compound  system  method  remark  initial-state ΔBE(Ga 1s), avg. of the 15 atoms bonded to 4 O vs. avg. of all Ga [eV]  initial-state ΔBE(Ga 1s), avg. of the 9 atoms bonded to 5 O vs. avg. of all Ga [eV]
amorphous InGaZnO4 (cooled at 3 K/ps)  24 Ga atoms, defect-free, quenched sample 3  r²SCAN  not checked against measurements; a learned potential made the glass  0.01  -0.01